{"formula": "Na2Si4O9", "sg": "P63/m", "xc": "r2SCAN+rVV10", "cell volume per atom [Å³ per atom]": 11}
{"formula": "In(SeO4)(OH)", "sg": "P212121", "case": "(010) surface", "xc": "r2SCAN+rVV10", "depth of the conduction band minimum below the vacuum level in semilocal DFT [eV]": 5.16, "semilocal IP [eV]": 8.51}
{"formula": "BeAu9Cu2", "sg": "Cmcm", "xc": "r2SCAN meta-GGA", "magnetization M [μB/atom]": 0.0}
{"formula": "HfScBiGeSe6", "sg": "Pmn2_1", "xc": "r2SCAN+D4", "magnetization M [μB/atom]": 0.0}